Calculated properties

## InGa2Sb3 (010) surface [#44], 6.7 Å thick
PBE+D3(BJ) results
electron affinity: 4.48 eV

## B20 MnSi [P213], (001) surface, 4.5 Å film
PW91 results
density of states N(E) averaged over approximately E_F ± 0.2 eV: 0.635 states/eV per atom
electron spin polarization in an energy window around E_F: -20.43 %
highest spin magnetic moment among all atomic sites: 2.784 μ_B

## CdSe, (10-10)-oriented film, ~8 Å thick, outermost Se replaced by Te
SCAN results
ionisation energy: 5.30 eV

## TiTaSi4 [P2/c], (001) surface, 6.2 Å film
PBEsol results
workfunction: 4.29 eV

## CuInSSe [R3m], neutral Cu interstitial, 28-atom cell
PBE results
max. displacement of host atoms: 0.167 Å

## CoCu (001) surface [#10], 12.1 Å thick
MACE-MPA-0 (machine-learned potential) results
surface energy per unit area: 1.60 J/m²

## Hf3ZrS4Te4 [#8]
PBE+D3(BJ) results
density of states N(E) averaged over approximately E_F ± 0.4 eV: 0.205 states/eV per atom

## L10 NiCu [P4/mmm]
PBEsol results
avg. Fermi velocity v_F: 2.954 10⁵ m/s

## Hf4CN2 [I-4m2], neutral Hf vacancy (5-fold site), 35-atom cell, from the pure elements
r2SCAN results
formation energy E_f: 4.32 eV

## fcc In (001) surface, 14.4 Å thick
PBE+rVV10L results
remark: doubtful: it includes the strain energy of another functional's geometry
surface energy per unit area: 0.49 J/m²
measured: In (I4/mmm): mean surface energy = 0.674 J/m² (high temperature, near melting point)

## NiCu3 [#166]
PBE results
remark: doubtful: it includes the strain energy of another functional's geometry
formation energy per atom: 0.06 eV per atom

## PtNiSi2 (010) surface [#31], 10.8 Å thick
PBE results
DOS at the Fermi level: 0.288 states/eV per atom

## WMoS3Se [#6], atomically thin sheet, 1 monolayer
PBE+D3(BJ) results
remark: doubtful
electron affinity: 4.19 eV

## HfSiO4 (110) surface [#216], 8.7 Å thick
PBE0@PBE results
electron affinity: 4.27 eV

## Pt4GeSi [C2/m], Zn substituting for Si, 1 in 4
r2SCAN results
remark: doubtful
density of states N(E) averaged over approximately E_F ± 0.4 eV: 0.302 states/eV per atom

## hexagonal Laves phase CaMg2 (10-10) surface, 5.4 Å thick
r2SCAN results
workfunction: 2.98 eV